First-principles data

* the reaction (CH3)3CNH2* → CH3C(CH2)(CH3)NH2* + H* on Mo(110) precovered with 2.3 (Cp) per nm², 1.75 nm² cell: optB88-vdW//rev-vdW-DF2 (remark: the same calculation in rev-vdW-DF2 missed its lab check on clean surfaces' barriers; the clean surface's cell may differ in width) transition-state destabilization relative to the clean surface, both energies referenced to the gas (positive = less stable) 0.34 eV
* Si2H6* → 2 SiH3* on Cl-precovered, Si-terminated NbSi2(10-12) (9.1 Cl nm⁻²), simulation cell of 1.53 nm² in the surface plane: RPBE//rev-vdW-DF2 (remark: the layer has a lower arrangement that the search missed; the surface itself rearranges; counts from the reactant's rearranged layer; the top may be too high, as its layer is in a higher form than the reactant's; the search may have missed a lower arrangement of the layer; may include a further rebuilding of the surface; getting through the layer probably has a higher barrier; only an estimate, as no saddle converged; it binds differently on the clean surface; the clean surface's value is doubtful) transition-state destabilization relative to the clean surface, both energies referenced to the gas (positive = less stable) 2.59 eV
* CH3CH(CH3)OH* → CH3CH(CH2)OH* + H* on Ru(0001) at a DMBD precoverage of 1.3 nm⁻², 1.59 nm² cell, dmbd: 2,3-dimethylbutadiene: optB88-vdW//rev-vdW-DF2 (remark: the same calculation in rev-vdW-DF2 missed its lab check on clean surfaces' barriers; the clean surface's cell may differ in width) transition-state destabilization relative to the clean surface, both energies referenced to the gas (positive = less stable) 0.22 eV
* Si3H8* → SiH3SiHSiH3* + H* on Co/Si-terminated CoSi(100) with 1.9 Cp/nm² preadsorbed, simulation cell of 1.56 nm² in the surface plane: RPBE//rev-vdW-DF2 (remark: the clean surface's cell may differ in width; the clean surface's value is doubtful) transition-state destabilization relative to the clean surface, both energies referenced to the gas (positive = less stable) 0.67 eV
* reaction Ru(C6H6)* → Ru* + C6H6* on Al-terminated RuAl(100) precovered with 9.3 Al per nm², simulation cell of 1.07 nm² in the surface plane: RPBE//rev-vdW-DF2 (remark: only an estimate, as no saddle converged; it binds differently on the clean surface; the clean surface's value is doubtful) transition-state destabilization relative to the clean surface, both energies referenced to the gas (positive = less stable) -2.00 eV
* reaction NiCp2* → Ni(Cp)* + (Cp)* on Ni/Si-terminated NiSi(111) precovered with 5.2 Cl per nm², simulation cell of 1.54 nm² in the surface plane: optB88-vdW//rev-vdW-DF2 (remark: the same calculation in rev-vdW-DF2 missed its lab check on clean surfaces' barriers; the layer rearranges into a higher form than its reference, and a lower one may exist; the search may have missed a lower arrangement of the layer; DFT didn't follow the whole path; the clean surface's value is doubtful) transition-state destabilization relative to the clean surface, both energies referenced to the gas (positive = less stable) 0.73 eV
* Co(CO)3(NO)_ad → Co(CO)2(NO)_ad + CO_ad on Cl-precovered CoSi2(111) (Si-term., 8.1 Cl_ad/nm²), simulation cell of 1.12 nm² in the surface plane: rev-vdW-DF2 (remark: this method missed its lab check on clean surfaces' barriers; the surface itself rearranges; the clean surface's value is doubtful) transition-state destabilization relative to the clean surface, both energies referenced to the gas (positive = less stable) 1.12 eV
* Ir(acac)(CO)2* → Ir(acac)(CO)* + CO* on Ir(111) (Al precoverage 11.2 nm⁻²), 1.61 nm² cell, acac: acetylacetonate: rev-vdW-DF2 (remark: this method missed its lab check on clean surfaces' barriers; the surface itself rearranges; the search may have missed a lower arrangement of the layer; a lower path, on which other bonds change too, may exist; DFT didn't follow the whole path; it binds differently on the clean surface) transition-state destabilization relative to the clean surface, both energies referenced to the gas (positive = less stable) -0.65 eV
* the reaction HCl* → Cl* + H* on Al/Rh-terminated RhAl(110) precovered with 7.9 P per nm², 1.01 nm² cell: RPBE//rev-vdW-DF2 (remark: the layer has a lower arrangement that the search missed; the surface itself rearranges; the search may have missed a lower arrangement of the layer; the clean surface's value is doubtful) transition-state destabilization relative to the clean surface, both energies referenced to the gas (positive = less stable) -0.11 eV
* reaction Ti(N(CH3)2)4* → Ti(CH3NCH2)(N(CH3)2)3* + H* on Si-terminated C54-TiSi2(111) precovered with 13.2 H per nm², simulation cell of 1.82 nm² in the surface plane: r²SCAN+rVV10//rev-vdW-DF2 (remark: the same calculation in rev-vdW-DF2 missed its lab check on clean surfaces' barriers; the layer has a lower arrangement that the search missed; the surface itself rearranges; counts from the reactant's rearranged layer; the search may have missed a lower arrangement of the layer; may include a further rebuilding of the surface) transition-state destabilization relative to the clean surface, both energies referenced to the gas (positive = less stable) 0.13 eV
* elementary step SiH3CH3* → SiH2CH3* + H* on the Si termination of tetragonal MoSi2(112) at 5.6 nm⁻² I precoverage, simulation cell of 1.24 nm² in the surface plane: r²SCAN+rVV10//rev-vdW-DF2 (remark: the same calculation in rev-vdW-DF2 missed its lab check on clean surfaces' barriers; the barrier may be far too high, as the path may not begin at the reactant's lowest pose; the surface itself rearranges; the layer rearranges into a higher form than its reference, and a lower one may exist; the search may have missed a lower arrangement of the layer; it binds differently on the clean surface) transition-state destabilization relative to the clean surface, both energies referenced to the gas (positive = less stable) 0.64 eV
* surface reaction SiHCl3* → SiHCl2* + Cl* over IrSi(011), Si-terminated, axes b < a < c, with a preadsorbed Ir density of 19.1 per nm², simulation cell of 1.57 nm² in the surface plane: rev-vdW-DF2 (remark: this method missed its lab check on clean surfaces' barriers; the surface itself rearranges; the clean surface's value is doubtful; the saddle is mainly another motion than the bond's breaking; it binds differently on the clean surface) transition-state destabilization relative to the clean surface, both energies referenced to the gas (positive = less stable) -0.14 eV